Simulation summary

Calculations on Ge8S2Se5Te (Pm) with HSE06@PBE yield a calculated bandgap of 1.0 eV.